First-principles data

DFT-PBEsol predicts that AgCl<sub>6</sub>IrLi<sub>2</sub> (space group P-3m1) has an electron band mass of 1.18 m₀.
LAK gives N<sub>2</sub>OZr<sub>2</sub> (space group I4/mmm) (remark: doubtful) an electron band mass of 0.40 m₀.
hybrid DFT (HSE06) gives Cs2CaI2Cl2 (space group I4/mmm) an electron band mass of 0.42 m₀.
rVV10 gives In4Bi3SbS4 (space group P1) an electron band mass of 0.10 m₀.
DFT-PBEsol predicts that Cd<sub>4</sub>STe<sub>3</sub> (space group I-42m) has an electron band mass of 0.06 m₀.
DFT-PBEsol gives BaSrZr2O6 (space group P-6m2) an electron band mass of 0.61 m₀.
DFT-PBEsol predicts that Cu2ZnSiS3Te (space group Cm) has an electron band mass of 0.18 m₀.
TPSS predicts that CdCsNaS<sub>2</sub> (space group I-4m2) has an electron band mass of 0.27 m₀.
TASK gives S<sub>7</sub>Sb<sub>8</sub>Te<sub>5</sub> (space group Pm) an electron band mass of 0.32 m₀.
DFT (r2SCAN) gives CaSnN2 (space group I-42d) an electron band mass of 0.26 m₀.
GLLB-SC gives TlHSe (space group I4mm) (remark: doubtful) an electron band mass of 0.47 m₀.
r²SCAN+rVV10 predicts that GaBr2I (space group P-1) has an electron band mass of 0.98 m₀.